DFT results

According to DFT (r2SCAN), KFeCr2O8 (C2/m) (remark: not the ground state) has a maximum site-projected spin moment of 3.987 μB.
According to HSEsol, the (110) surface of MgSc5Ir4 (P4/mmm) (8.9 Å slab) has a theoretical bandgap energy of 0.0 eV.
According to BLYP+D3, CdInGaGeN4 (I-4) has a mean atomic volume of 14 Å³ per atom.
According to DFT (PBEsol), Ca6Sn2NF (Fm-3m) has a mean atomic volume of 23 Å³ per atom.